Compound  Symmetry  System  Method  Remark  Result
Ac2O2Se  No. 139  -  r2SCAN+rVV10  -  magnetic moment per atom 0.00 μ_B/atom
Cs12P4O3Se5S8  P1  (010) surface  DFT (r2SCAN)  -  E_surf 0.17 J m⁻²
BaCaSi  No. 189  -  SCAN  -  V/N 32.9 Å^3/atom
FeGa2Mn  No. 139  -  DFT (r2SCAN)  -  magnetic moment per atom 0.00 μ_B/atom
SnVF4  C2/m  -  r2SCAN+U+rVV10  the magnetic order is undecided  magnetic moment per atom 0.38 μ_B/atom
Co2MnP  No. 225  -  DFT (r2SCAN)  -  magnetic moment per atom 1.50 μ_B/atom
MoNb2Si2  No. 127  compare: mixture  RPBE against the same mixture  -  RPBE reaction energy for formation from the competing phases 38 meV/atom
AlLiO8Sc4  No. 216  spin polarisation off  r2SCAN+U  -  D_calc 3.53 g/cm3
F2NbSe  No. 2  -  r2SCAN+rVV10  -  D_calc 4.54 g/cm3; energy above the lowest-energy combination of other phases 34 meV/atom; cohesion energy 5.21 eV/atom; total DOS at the Fermi energy 0.17 per eV per atom
OV  No. 12  -  DFT (r2SCAN)  -  magnetic moment per atom 0.00 μ_B/atom
Li22Mg5Mn4N18  No. 1  -  r2SCANh  -  computed bandgap 0.70 eV
NaO3Os(0001) slab  No. 148  -  DFT (r2SCAN)  -  E_surf 0.35 J m⁻²
BiCdKNa2O(001) slab  No. 63  -  r2SCAN+rVV10  -  E_surf 0.43 J m⁻²
AcO3Ti  No. 221  -  DFT (r2SCAN)  -  bulk modulus B0 184 GPa
Mg3ScSi8W6  No. 1  -  DFT-PBEsol  -  D_calc 8.75 g/cm3; energy above the lowest-energy combination of other phases 96 meV/atom; total DOS at the Fermi energy 0.35 per eV per atom
Ru2VO5  Cc  -  r2SCAN+U  -  maximum local moment m_max 1.23 μB; magnetisation μ0M 0.14 T; modulus of the electron spin polarization P(EF) 100 %; energetic preference for ferromagnetism over the lowest-lying alternative ordering -56.1 meV per magnetic atom